Computed values

We ran PBE on rhombohedral gallium scandium aluminum oxide Ga2ScAlO6 in R3 (remark: doubtful: it includes the strain energy of another functional's geometry) and found that its energy of mixing from GaAlO3 and GaScO3 in the R32 structure is 3.199 meV/atom.